Simulation summary

## trigonal Sb2Ge2Se2S3 (space group No. 156)
rev-vdW-DF2 results
density: 5.070 g/cm³
mean distance to the nearest neighbour: 2.738 Å
lattice constant a: 3.933 Å
lattice constant c: 15.72 Å

## orthorhombic Cd2ZnS3 (space group No. 44)
DFT (PBEsol) results
density: 4.692 g/cm³
mean distance to the nearest neighbour: 2.391 Å
lattice constant a: 3.988 Å
lattice constant b: 12.03 Å
lattice constant c: 5.699 Å
mean distance from the S site to its 4 nearest neighbours: 2.459 Å

## tetragonal LiCoPO4 (space group No. 82)
rev-vdW-DF2 results
density: 3.205 g/cm³
mean distance to the nearest neighbour: 1.676 Å
lattice constant a: 4.751 Å
lattice constant c: 7.385 Å
shortest distance from Co to another atom: 1.971 Å

## rhombohedral Sr2Hg4CdTl (space group No. 166)
DFT (PBEsol) results
density: 10.40 g/cm³
mean distance to the nearest neighbour: 3.175 Å
lattice constant a: 5.258 Å
lattice constant c: 25.88 Å
mean distance from the Tl site to its 14 nearest neighbours: 3.457 Å

## orthorhombic Pb2CdFeO4 (space group No. 47)
DFT (PBEsol) results
density: 9.010 g/cm³
mean distance to the nearest neighbour: 2.105 Å
lattice constant a: 3.467 Å
lattice constant b: 4.111 Å
lattice constant c: 8.362 Å
mean distance from the Cd site to its 4 nearest neighbours: 2.201 Å

## hexagonal Ta3SnTe6 (space group No. 193)
DFT (PBEsol) results
density: 8.365 g/cm³
mean distance to the nearest neighbour: 2.807 Å
lattice constant a: 6.372 Å
lattice constant c: 16.11 Å
mean distance from the Te site to its 3 nearest neighbours: 2.781 Å

## VMn2AlO6 (space group R3)
DFT (PBE) results
remark: not the ground state
density: 4.729 g/cm³
mean distance to the nearest neighbour: 1.919 Å
lattice constant a: 5.036 Å
lattice constant c: 13.61 Å
mean distance from the Mn site to its 6 nearest neighbours: 2.067 Å

## tetragonal WCrO6 (space group No. 103)
r2SCAN meta-GGA results
density: 5.467 g/cm³
mean distance to the nearest neighbour: 1.730 Å
lattice constant a: 4.964 Å
lattice constant c: 8.180 Å
mean distance from the Cr site to its 5 nearest neighbours: 1.752 Å

## cubic PbBi (space group No. 221)
DFT (PBEsol) results
density: 11.45 g/cm³
mean distance to the nearest neighbour: 3.397 Å
lattice constant a: 3.923 Å
shortest distance from Pb to another atom: 3.397 Å

## rhombohedral PbSiBi2 (space group No. 160)
rev-vdW-DF2 results
density: 8.054 g/cm³
mean distance to the nearest neighbour: 2.857 Å
lattice constant a: 3.936 Å
lattice constant c: 30.11 Å
mean distance from the Bi site to its first shell of neighbours: 2.695 Å

## Sc2InGaN4 (space group Pmmm)
DFT (PBE) results
density: 5.939 g/cm³
mean distance to the nearest neighbour: 2.210 Å

## tetragonal PbGeSeTe (space group No. 123)
r2SCAN meta-GGA results
density: 6.956 g/cm³
mean distance to the nearest neighbour: 3.026 Å
lattice constant a: 4.380 Å
lattice constant c: 6.052 Å
mean distance from the Pb site to its 6 nearest neighbours: 3.073 Å